DFT results

MgZrCu (P4/nmm) was studied in EAM (force field) (remark: doubtful: it relaxed to a cell whose proportions differ from the given one's by over 8%), where its bulk elastic modulus equals 62 GPa.
BaSr2Ca3 (P4/mmm) was studied in DFT (PBEsol), where its bulk elastic modulus equals 14 GPa.
Within DFT (PBEsol), W2Cr3Mo (Amm2) is found to have a bulk elastic modulus of 289 GPa.
SrCaSnO4 (Pmc21) was studied in HISS, where its bulk elastic modulus equals 132 GPa.
MgIr2ZnGa2 (P-3m1) was studied in DFT (PBEsol), where its bulk elastic modulus equals 158 GPa.
CaYNi2 (P4/mmm) was studied in PET-OMat-S (machine-learned potential), where its bulk elastic modulus equals 59 GPa.
Ba2MgS2Br2 (I4/mmm) was studied in DFT (PBEsol), where its bulk elastic modulus equals 40 GPa.
LuMn2Sb2 (P-3m1) was studied in DFT (r2SCAN), where its bulk elastic modulus equals 64 GPa.
Within DFT (PBEsol), La2Ni2GeSi (P-6m2) is found to have a bulk elastic modulus of 97 GPa.
Within DFT (PBEsol), Ni2Ag2SnSb (P4mm) is found to have a bulk elastic modulus of 123 GPa.
MgTiIrAl (F-43m) was studied in PET-OMAD-S (machine-learned potential), where its bulk elastic modulus equals 148 GPa.
CrPd2Ni3P3 (Amm2) was studied in DFT (PBEsol), where its bulk elastic modulus equals 209 GPa.
RhPt2Cu (Pmmm) was studied in DFT (r2SCAN), where its bulk elastic modulus equals 245 GPa.
Within PET-OMat-S (machine-learned potential), Ba2Ga4Te3Se5 (Pm) is found to have a bulk elastic modulus of 23 GPa.
Within DFT (PBEsol), YCuS2 (P-421m) is found to have a bulk elastic modulus of 85 GPa.
MoMnAl (I4mm) was studied in DFT (PBEsol), where its bulk elastic modulus equals 210 GPa.
AgHg2AlSe2S2 (Cm) was studied in DFT (PBEsol), where its bulk elastic modulus equals 46 GPa.
RbBrF2 (R-3m) was studied in SevenNet-l3i5 (machine-learned potential) (remark: doubtful: it relaxed to a cell whose proportions differ from the given one's by over 8%), where its bulk elastic modulus equals 14 GPa.
Within PET-OMAD-S (machine-learned potential), GaBP2 (P-4m2) is found to have a bulk elastic modulus of 115 GPa.
Within DFT (PBEsol), AgCu2Cl4 (I-4) is found to have a bulk elastic modulus of 17 GPa.
MgHgO2 (C2/c) was studied in SevenNet-l3i5 (machine-learned potential), where its bulk elastic modulus equals 91 GPa.
Within DFT (PBEsol), CsTl2InCl6 (R3) is found to have a bulk elastic modulus of 16 GPa.
CaNi4SiP2 (P4/mmm) was studied in DFT (PBEsol), where its bulk elastic modulus equals 150 GPa.
Within PET-MAD-S 1.6 (machine-learned potential), TiGaTa2C4 (P2/m) is found to have a bulk elastic modulus of 273 GPa.
La2AuAg3 (Pmm2) was studied in DFT (PBEsol), where its bulk elastic modulus equals 69 GPa.
Within PET-OMAD-S (machine-learned potential), HfZrB2 (Amm2) is found to have a bulk elastic modulus of 167 GPa.
Within PET-MAD-S 1.6 (machine-learned potential), Pb2CGe (P3m1) is found to have a bulk elastic modulus of 55 GPa.
Ge5Si3C2 (R3m) was studied in DFT (r2SCAN), where its bulk elastic modulus equals 99 GPa.
Zn2HfO4 (C2/m) was studied in DFT (PBEsol), where its bulk elastic modulus equals 114 GPa.
Within DFT (PBEsol), NaAgCl2 (P-4m2) is found to have a bulk elastic modulus of 22 GPa.
Within MACE-MPA-0 (machine-learned potential), Na6B2AsP3 (R3) is found to have a bulk elastic modulus of 30 GPa.
Within rigid-ion Morse (force field), Sc4GeO8 (C2/m) is found to have a bulk elastic modulus of 133 GPa.